Calculated properties

Ta10W (C2/m), (40-3) surface, ending in Ta10W over Ta10W by r2SCAN -> outer atoms move out from slab middle (Ta) -0.09 Å, outer atoms move out from slab middle (W) -0.20 Å
double perovskite Sr2HoRuO6(010) slab, top layer O, then O and Sr, from the bulk band edges by r2SCAN (remark: 4f levels left out) -> ionization potential 5.59 eV
sulvanite Cu3VS4, S self-interstitial (S(i)) by r2SCAN with HSE06 band edges -> unpaired electrons (charge +1) 1, unpaired electrons (charge 0) 0.00, unpaired electrons (charge -1) 1
CsCl-type CoGa, Co–Ga exchange defect, charge: 0 by r2SCAN -> energy to exchange two nearby atoms 2.24 eV